Computed values

The (100) surface of CaMnF6 (C2/m) (7.8 Å film) was studied in HSEsol, where its IP equals 10.8 eV.
Within SCAN+rVV10, MgRh3B (C2) is found to have a D(E) averaged from about 0.4 eV below to about 0.4 eV above E_F of 0.613 states/eV per atom.
Within vdW-DF-cx, MgRuCoSi(1 1 0) (F-43m) (6.2 Å thick layer) is found to have a D(E) averaged from about 0.2 eV below to about 0.2 eV above E_F of 1.097 states/eV per atom.
Ga5P2As2Sb (C2) was studied in r²SCAN, where its reciprocal of the direction-averaged inverse hole effective mass equals 0.176 m₀, its G_VRH equals 48.29 GPa, its VRH-averaged elastic modulus E equals 118.7 GPa, its Hill-averaged Poisson ratio equals 0.230 and its Vickers hardness predicted by an empirical model equals 7.292 GPa.
A two-dimensional (2D) nanosheet of WMoS2Se2 (Pmc2_1) (1-layer-thick film) was studied in HSE12, where its IP equals 6.0 eV.
Within r²SCAN, YPt2Cu2(1 0 0) (I4/mmm) (3.7 Å thick layer) is found to have a surface energy per unit area of 1.5 J/m².
Ti substituting for Bi (next to 6 Te) in Bi2Sb4Se3Te6 (P3m1) (1-in-6 replacement) was studied in HSE06+D3(BJ) (remark: doubtful: it includes the strain energy of another functional's geometry), where its substitution energy equals -1.1 eV.
A neutral In-site vacancy (site 1 of 7) in In7P4As3 (Cm) (42 atoms per supercell, pure elements as reference) was studied in SevenNet-0 (machine-learned potential), where its E_f equals 2.1 eV.
Within GGA-PBEsol, Heusler HfPd2Al (Fm-3m) is found to have a heat of formation of -0.8 eV per atom.
Within r2SCAN+D3(BJ), a neutral Au-on-Cu antisite in RhAuCuZn (F-43m) (32-atom cell) is found to have a D(E) averaged from about 0.4 eV below to about 0.4 eV above E_F of 0.276 states/eV per atom.
Sc2Hf2Co3 (R-3m) was studied in GGA-PBEsol, where its lowest ω_opt(Γ) (< 0 if imaginary) equals 117.1 cm-1.
A neutral Zr-on-At antisite defect in ZrVAt6 (P-31m) (calculated in a cell of 24 atoms) was studied in r2SCAN+D3(BJ), where its avg. 1NN radial relaxation around the defect (+ outward, − inward) equals -0.485 angstrom and its maximum atomic displacement in the host lattice equals 0.835 angstrom.
SrMgGe3 (Cmcm) was studied in r²SCAN, where its heat of formation equals -0.4 eV per atom.
Within r2SCAN+SOC, TiRh8 (I4/mmm) is found to have a D(E) averaged from about 0.2 eV below to about 0.2 eV above E_F of 1.170 states/eV per atom.
A neutral As-on-Ga antisite (site 1 of 5) in Ga5AlAs2Sb4 (Pmm2) (24-atom cell) was studied in r2SCAN+D3(BJ), where its computed energy gap between occupied and unoccupied states equals 0.000 eV.
Within r2SCAN+rVV10, the neutral O interstitial in WMo2VS8 (P-6m2) (calculated in a cell of 36 atoms) is found to have a D(E) averaged from about 0.4 eV below to about 0.4 eV above E_F of 0.106 states/eV per atom, a spin polarization ratio near the Fermi energy of -45.74 %, a M_tot per cell of 2.88 μ_B and a maximum atom-resolved spin moment of 0.944 μ_B.
A neutral Ge-site vacancy (site 6 of 6) in Ge5Si2 (Imm2) (calculated in a cell of 28 atoms) was studied in optB88-vdW, where its computed energy gap between occupied and unoccupied states equals 0.000 eV.
A two-dimensional (2D) nanosheet of Bi3Sb3S2Te7 (P1) (2L) was studied in DFT-LDA (remark: doubtful), where its IP equals 5.0 eV.
Ge substituting for As (4-fold site) in Ba3PAs (Cmmm) (1-in-6 replacement) was studied in r²SCAN, where its substitution energy equals 2.0 eV.
A neutral Ni-site vacancy (4-fold site) in AgNi5Te8 (I-4m2) (calculated in a cell of 28 atoms) was studied in r²SCAN, where its avg. 1NN radial relaxation around the defect (+ outward, − inward) equals 0.124 angstrom and its maximum atomic displacement in the host lattice equals 0.126 angstrom.
The (100) surface of Ba4SbBiO (I4mm) (10.4 Å film) was studied in HSE, where its computed electronic band gap equals 0.7 eV.
Zr2TiIr2In3 (Amm2) was studied in GGA-PBEsol, where its cell volume per atom equals 19 Å³ per atom.
Within GGA-PBEsol, the (0001) surface of Au2Ni3Sn2 (R-3m) (13.5 Å film) is found to have a D(E) averaged from about 0.2 eV below to about 0.2 eV above E_F of 0.483 states/eV per atom.
Te substituting for S (next to 3 Nb) in a sheet of NiNb2S4Se2 (1-in-12 replacement) was studied in BEEF-vdW, where its D(E) averaged from about 0.4 eV below to about 0.4 eV above E_F equals 0.221 states/eV per atom.